According to ωB97M-V//ωB97X-D3(BJ), gaseous CF2NO (remark: not checked against measurements) has an adiabatic electron affinity of 2.03 eV. At the ωB97M-V//ωB97X-D3(BJ) level, gaseous CoI(CO)2 (name: dicarbonyliodocobalt) (remark: not checked against measurements; unsure, as CCSD(T) disagrees; spin-contaminated) shows an adiabatic electron affinity of 1.64 eV. At the r2SCAN-D4//ωB97X-D3(BJ) level, gaseous HfCp(OMe)2 (name: (cyclopentadienyl)dimethoxohafnium) (remark: not checked against measurements; more diffuse functions might bind the anion more; the ion is at best metastable) shows an adiabatic electron affinity of -0.01 eV and an anion vertical detachment energy of 0.03 eV. At the PBE0-D3(BJ)//ωB97X-D3(BJ) level, gaseous Al(OH)3 (name: trihydroxoaluminium) (remark: not checked against measurements; the ion is at best metastable) shows an adiabatic electron affinity of 0.13 eV and an anion vertical detachment energy of 1.02 eV. According to CCSD(T)//ωB97X-D3(BJ), gaseous TaCl4 (name: tantalum tetrachloride) (remark: not checked against measurements; a ground state's spin is unsure) has an adiabatic electron affinity of 1.82 eV and an anion vertical detachment energy of 2.25 eV. According to ωB97M-V//ωB97X-D3(BJ), gaseous SnH(NMe3) (name: hydrido(trimethylamine)tin) (remark: not checked against measurements) has an adiabatic electron affinity (the anion is in loosely held pieces) of 0.42 eV. According to ωB97M-V//ωB97X-D3(BJ), gaseous TaCl3(SMe) (name: trichloro(methanethiolato)tantalum) (remark: not checked against measurements) has an adiabatic electron affinity of 1.62 eV. At the ωB97M-V//ωB97X-D3(BJ) level, gaseous B(CH2SiMe3)Cl (name: chloro(trimethylsilylmethyl)boron) (remark: not checked against measurements) shows an adiabatic electron affinity of 0.74 eV. According to ωB97M-V//ωB97X-D3(BJ), gaseous InCpCl (name: chloro(cyclopentadienyl)indium) (remark: not checked against measurements) has an adiabatic electron affinity (the anion is rearranged) of 3.08 eV. According to PBE0-D3(BJ)//ωB97X-D3(BJ), gaseous Si(NHSiMe3) (name: (trimethylsilylamido)silicon) (remark: not checked against measurements; a ground state's spin is unsure) has an adiabatic electron affinity of 0.39 eV and an anion vertical detachment energy of 0.57 eV. According to CCSD(T)//ωB97X-D3(BJ), gaseous MnBr(CO)2 (name: bromodicarbonylmanganese) (remark: not checked against measurements; a ground state's spin is unsure) has an adiabatic electron affinity of 1.78 eV and an anion vertical detachment energy of 2.19 eV. According to B2GP-PLYP-D3(BJ)//ωB97X-D3(BJ), gaseous AlEtCl2 (name: dichloro(ethyl)aluminium) (remark: not checked against measurements) has an adiabatic electron affinity of 0.80 eV and an anion vertical detachment energy of 1.90 eV.